{"compound": "Zr", "space_group": "P63/mmc", "system": "P on Zr's site at the I2 stacking fault on (0001)", "method": "DFT-r2SCAN", "dNN(P), site closest to fault plane [Å]": 3.042, "shortest bond length of P in the bulk-like region away from the fault [Å]": 3.064, "relaxation volume Ω_rel in the bulk-like region distant from the fault [Å³]": -16.8}
{"compound": "Ta", "space_group": "Im-3m", "system": "P_Ta at the 1/2⟨111⟩ screw dislocation, Burgers vector b = 1/2⟨111⟩, ξ = ⟨111⟩, linear defect density of 1 per 8.5 Å", "method": "DFT-PBEsol", "dNN(P) in the bulk [Å]": 2.74, "Lowdin charge of P, bulk [e]": -0.18}